First-principles data

La₃Th₄Pt₃ [No. 186] was studied in r2SCAN, where its net magnetic moment μ equals 0.00 μB/atom.

RbLu2F7 [P-31c] was studied in r2SCAN, where its density equals 5.73 g cm⁻³, its E_compound − E_competing phases equals 53 meV atom⁻¹ and its E_coh per atom equals 5.65 eV per atom.

Within r2SCANh, Lu₂MgTiO₆ [No. 26] is found to have a computed minimum direct band gap of 4.29 eV, a density of 7.11 g cm⁻³ and an E_compound − E_competing phases of 20 meV atom⁻¹.

Ni₃Fe₃O₈ [No. 166] was studied in r2SCAN+U, where its cell volume per atom equals 10.2 Å³/atom.

LuAuO₂ [No. 166] was studied in r2SCAN+rVV10, where its cell volume per atom equals 15.6 Å³/atom.

UW₂B₆ [No. 166] was studied in PET-OMat, Reuss's bound at 300 K, on a structure that the potential relaxed and DFT didn't, where its Reuss bulk modulus at 300 K from a machine-learning interatomic potential equals 290.3 GPa.

NbSeS [No. 186] was studied in r2SCAN+rVV10, where its cell volume per atom equals 20.9 Å³/atom.

Er3Pd2Al3Si [P-62m] was studied in PBE, where its density equals 7.72 g cm⁻³ and its density of states at the Fermi level equals 0.36 per eV per atom.

Within r2SCAN, CaLu₄Au₅ [No. 63] is found to have a density of 12.59 g cm⁻³, an E_compound − E_competing phases of 12 meV atom⁻¹, an E_coh per atom of 4.56 eV per atom and a density of states at the Fermi level of 0.67 per eV per atom.

Fe₂SeS₃ [No. 7] was studied in the RPA on the volume (on PBEsol's orbitals), where its V_0 (RPA) equals 14.33 Å³/atom.

Pb2SnF6 [Imm2] was studied in PBE, where its E_form equals -2.31 eV per atom.

Within G₀W₀@r2SCAN, Ba₃SrTa₂O₉ [No. 164] is found to have a minimum direct G0W0 band gap (r2SCAN starting point) of 5.62 eV and a minimum direct gap minus fundamental gap from G0W0 on top of r2SCAN of 0.07 eV.

Within r2SCAN+U, CdMnOF₂ [No. 24] is found to have an E_form of -2.25 eV per atom.

Within r2SCAN+rVV10, Cs2CuF4 [Cmce] is found to have an E_form of -2.60 eV per atom.

LiFe2F6 [I212121] was studied in r2SCAN+U, where its E_form equals -2.62 eV per atom.

BaNiC₂ [No. 129] was studied in r2SCAN, where its bulk modulus B equals 63 GPa.